* Mo3Al in Pm-3n, dissolved Nb, rich limits set by the pure elements or spontaneous vacancies, ignoring other compounds: PBEsol on r²SCAN geometries (remark: the same calculation in r2SCAN missed its lab check; this route is in doubt) activation energy for Mo-vacancy-mediated diffusion at equilibrium under Mo-rich conditions, referenced to the most stable site 6.79 eV, equilibrium Ea for Mo-vacancy-assisted diffusion from the ground-state site, Al-rich 6.48 eV